Computed values

According to SCAN0, beta-oxygen has a largest single-site spin moment (m_max) of 0.845 μ_B.

At the HSE level, Cu3AgCd2Si2Te8 [C2] shows a mean atomic volume of 29.0 Å3/atom.

At the BEEF-vdW level, UNiP₂ [No. 129] shows an average DOS within approximately ±0.2 eV of the Fermi level of 1.128 states/eV per atom, a spin polarisation in the vicinity of the Fermi level of 66.29 % and a largest single-site spin moment (m_max) of 1.707 μ_B.

At the HISS level, Mn₂MoN [No. 160] (biaxial ε_∥ = +2%, (11-20) plane) shows a calculated band gap of 0.00 eV.